Simulation summary

An ordered monolayer of the carboxylic acid C19H38O2 (R-COOH → RCOO* + H*, R = octadecyl, H* on a surface anion) on bare wurtzite ZnO(10-10) (molecular coverage 4.47 nm⁻², 3 per periodic cell) was studied in BEEF-vdW on rev-vdW-DF2 geometries (remark: this kind of calculation missed its lab check; such changes were mostly too negative), where its change in work function on coating (the step in the vacuum level, with no band bending) equals -0.44 eV.
An ordered monolayer of the carboxylic acid C7HF5O2 (R-COOH → RCOO* + ½ H2, R = pentafluorophenyl) on clean Pt(111) (molecular coverage 3.75 nm⁻², 2 per periodic cell) was studied in BEEF-vdW on rev-vdW-DF2 geometries (remark: this kind of calculation missed its lab check; such changes were mostly too negative), where its change in work function on coating equals -0.17 eV.